Simulation summary

ωB97M-V/SMD//B3LYP-D4 run on Si-N bond scission by aqueous HF in Si(NH2)(OH)2-N(SiH3)2 (a model cluster for Si3N4), 3 extra explicit H2O, [etchant] = 1 M, associative pathway (remark: this method missed its lab check; probably overstates the barrier, as another protonated group would leave first; a lower path may exist; ωB97M-V's Si-N barriers are far below those from measured etch rates) finished: gas-phase electronic part of the Gibbs energy barrier at 25 °C = 61.6 kJ/mol, continuum solvation part of the Gibbs energy barrier at 25 °C = 8.1 kJ/mol, zero-point part of the Gibbs energy barrier at 25 °C = -2.8 kJ/mol, thermal enthalpy part of the Gibbs energy barrier at 25 °C = -5.4 kJ/mol, entropic (-TΔS) part of the Gibbs energy barrier at 25 °C = 14.6 kJ/mol
HSE06 on r²SCAN geometries run on amorphous form of Ga2O3, Ga atom (neighbours O at 1.87, 1.88, 2.09 and 2.10 Å; H at 1.62 Å; nearest metal Ga at 3.03 Å; 1.62 Å from the defect) at an O vacancy holding two H (charge 0; as two H on metals; the missing O was bonded to 3 Ga; nearest metals Ga at 1.8 Å, Ga at 1.8 Å, Ga at 2.5 Å, Ga at 3.1 Å and Ga at 3.5 Å) (remark: such values missed their lab check; a learned potential made the glass; the sign means little, as η is near 1) finished: quadrupole coupling C_Q of ⁷¹Ga = 16.3 MHz, field-gradient asymmetry η = 0.93